Computed values

r²SCAN+rVV10 run on MnP-type FeS (space group Pnma) finished: site magnetic moment (max.) = 3.16 μB, magnetic polarization J = 0.00 T, energy gain of the FM state over the most stable alternative spin configuration = -199 meV per magnetic atom; vs measured: FeS (hexagonal): ordered moment = 4 μB (for Fe, neutron diffraction)
r2SCAN run on YMo2N5 (space group P42_12, no. 90) finished: formation enthalpy = -0.74 eV per atom
r2SCAN run on Li2TaO3(OH) (space group I-4), (001) surface finished: surface energy γ = 0.49 J/m^2
r2SCAN run on ZrNiCu2 (space group Pm, no. 6) finished: density ρ = 8.34 g/cm^3, energy relative to competing phases = 40 meV atom⁻¹, cohesive energy = 4.77 eV per atom, electronic density of states at the Fermi level N(EF) = 0.61 per eV per atom
r²SCAN+DMFT at 600 K with a fixed double counting, paramagnetic run on Co3GaGe2 (space group P6/mmm, no. 191), double counting: fixed, bands: r2scan, kelvin: 600 finished: DMFT-calculated electronic gap of the paramagnet = 0.0 eV, DMFT quasiparticle mass enhancement m*/mb = 1.50, largest long-lived local moment along one axis in paramagnetic DMFT = 0.27 μB, largest DMFT instantaneous local moment m_inst along the spin quantisation axis = 1.39 μB
r²SCAN+rVV10 run on AgIn2AsTe2 (space group I-4m2) finished: B0 = 49 GPa
r²SCAN+U run on Ca3MoO5 (space group Cmcm) finished: density ρ = 4.02 g/cm^3, energy relative to competing phases = 174 meV atom⁻¹
r²SCAN+U+rVV10 run on TiSbO3(CO2) (space group Cm) finished: computed direct band gap = 1.48 eV
r2SCAN run on CaMg2P2 (space group P-3m1, no. 164), (01-11) facet finished: surface energy γ = 0.67 J/m^2
r²SCAN0 run on potassium neodymium tetraphosphate (space group P2_1, no. 4) (remark: 4f moments left out) finished: net spin moment = 0.00 μB/atom
r2SCAN run on Ca2YP (space group P4/nmm, no. 129) (remark: the magnetic order is undecided) finished: net spin moment = 0.03 μB/atom
r2SCAN run on SrTa2H6 (space group Fd-3m, no. 227), (331) facet (remark: perhaps lowered by a distortion) finished: surface energy γ = 1.07 J/m^2
r2SCAN run on Ba2SrFeN3 (space group P-1, no. 2) finished: atomic volume = 21.5 A^3/atom
r2SCAN run on Sr3VSb3 (space group Cmme, no. 67) finished: site magnetic moment (max.) = 2.28 μB, magnetic polarization J = 0.00 T, absolute value of the spin polarization at EF = 0.00 %, energy gain of the FM state over the most stable alternative spin configuration = -4 meV per magnetic atom
r2SCAN run on Pt3Ge2 (space group Pnma, no. 62), (210) facet finished: surface energy γ = 0.82 J/m^2
r2SCAN run on Cu3InO3 (space group I4_132, no. 214) finished: formation enthalpy = -0.78 eV per atom